DFT (PBEsol) run on Na2TiO3 (C2/c), (001) surface, 10.0 Å film finished: calculated VBM–CBM gap = 3.37 eV
HSEsol run on Cs4HF2Br (Pmmm) (remark: doubtful: it includes the strain energy of another functional's geometry) finished: E_mix (ref. Cs4H3Br and Cs4F3Br, both Pmmm) = 19.79 meV atom⁻¹